DFT results

formula & system & method & remark & result \\
\hline
ordinary Ga–O bond in the vicinity of the interface of amorphous Al2O3 on amorphous In3GaZn2O8 & 0.4 Å into the amorphous Al2O3 from interface 1, total charge 0, reaction: Ga-O + NH3 → Ga-NH2 + H-O & r2SCAN+rVV10 & one path at one site in one model; not checked against measurements & energy of the initial state relative to the neutral site alone and NH3 in the gas -0.18 eV \\
a regular Ge-Ge bond near the interface of GeO2 on Ge(001) & 1.1 Å into the Ge from interface 1, total charge 0, reaction: among the atoms of Ge-Ge + NH3, a step that breaks Ge-Ge, Ge-Ge, Ge-N and N-H and forms Ge-H, Ge-N and Ge-H & HISS & one path at one site in one model; not checked against measurements & energy of the initial state relative to the neutral site alone and NH3 in the gas 0.09 eV; energy of the final state relative to the neutral site alone and NH3 in the gas 2.89 eV \\
an O vacancy near the interface of amorphous SiO2 on amorphous InGaZnO4 (model 2) & 1.8 Å into the amorphous SiO2 from interface 1, total charge 0, reaction: Si-Si + NH3 → Si-NH2 + H-Si & r²SCAN & one path at one site in one model; may include a change elsewhere in the stack; not checked against measurements & energy of the initial state relative to the neutral site alone and NH3 in the gas -0.12 eV; energy of the final state relative to the neutral site alone and NH3 in the gas -2.25 eV \\
near-interface V_O at Si(001)/SiO2, interface model 2 & 1.4 Å into the Si from interface 1, total charge 0, reaction: Si-Si + NH3 → Si-NH2 + H-Si & r²SCAN & one path at one site in one model; the bonds that change differ from those named; may include a change elsewhere in the stack; not checked against measurements & energy of the initial state relative to the neutral site alone and NH3 in the gas -0.11 eV; energy of the transition state relative to the neutral site alone and NH3 in the gas 1.07 eV; energy of the final state relative to the neutral site alone and NH3 in the gas 0.25 eV \\
ordinary In–O bond in the vicinity of the interface of amorphous Al2O3 on amorphous InGaZnO4 & 2.0 Å into the amorphous InGaZnO4 from interface 1, total charge 0, reaction: In-O + NH3 → In-NH2 + H-O & r2SCAN+rVV10 & one path at one site in one model; the bonds that change differ from those named; an end point may not be fully relaxed; not checked against measurements & energy of the initial state relative to the neutral site alone and NH3 in the gas -0.34 eV \\
regular Si-Si bond near the SiO2/Si0.75Ge0.25(001) interface with Si0.75Ge0.25 strained to Si & 1.6 Å into the Si0.75Ge0.25 from interface 1, total charge 0, reaction: Si-Si + NH3 → Si-NH2 + H-Si & HISS & one path at one site in one model; the bonds that change differ from those named; the start differs between HSE06 and r2SCAN; not checked against measurements & energy of the initial state relative to the neutral site alone and NH3 in the gas 0.36 eV \\
a regular Hf-O bond near the interface of amorphous HfO2 on amorphous SiO2 & 2.1 Å into the amorphous HfO2 from interface 1, total charge 0, reaction: among the atoms of Hf-O + NH3, a step that breaks Hf-O, Hf-O, Hf-O, Hf-O, Hf-O, Hf-O, Hf-O and N-H and forms Hf-O, Hf-N, Hf-O and O-H & r2SCAN+rVV10 & one path at one site in one model; an end point may not be fully relaxed; not checked against measurements & energy of the initial state relative to the neutral site alone and NH3 in the gas -0.70 eV; energy of the final state relative to the neutral site alone and NH3 in the gas 1.82 eV \\
vacant O site near the boundary between HfO2/SiO2 and a Si0.75Ge0.25(001) layer constrained to the in-plane Si lattice constant & 0.3 Å into the Si0.75Ge0.25 from interface 1, the upper (001) face of Si0.75Ge0.25 against SiO2, total charge 0, reaction: Si-Si + NH3 → Si-NH2 + H-Si & RPBE & one path at one site in one model; not checked against measurements & energy of the initial state relative to the neutral site alone and NH3 in the gas -1.24 eV; energy of the transition state relative to the neutral site alone and NH3 in the gas 2.53 eV; energy of the final state relative to the neutral site alone and NH3 in the gas 1.31 eV \\